First-principles data

Al5GaPSb4As (space group Pm), +0.75% (100) biaxial strain by DFT-PBE -> hole conductivity effective mass (directional harmonic mean) 0.154 m_e, energy difference ΔE with respect to the unstrained lattice 1.049 meV/atom, ⟨σ∥⟩ (tension positive) 0.838 GPa